Calculations on a surface Hf atom (bonded to 6 O, and to N of the adsorbate; 1.1 Å below the adsorbate-free surface's top heavy atom) beside reacted Sn(NMe2)4 (turned into C8H25N4Sn (with H from the slab, on Hf and O)) on hydroxylated m-HfO2(001) slab with 7.6 bridge-bonded OH per nm² of surface (surface coverage 0.95 nm⁻²) with HSE06 ΔSCF on r²SCAN+rVV10 geometries (remark: its lab check passed, but had no case like this; its calibration, in a metal, may not carry over; other products may be lower; less sure for a transition metal in a compound) yield a binding energy E_b of the hafnium 4f7/2 level with respect to the vacuum level of the surface without adsorbates (calibrated to one measured line) of 21.48 eV.